Q: What does RPBE give for the (100) surface plane of orthorhombic TaNbAsP in Imm2 (6.7 Å thick)?
A: The workfunction is 4.3 eV.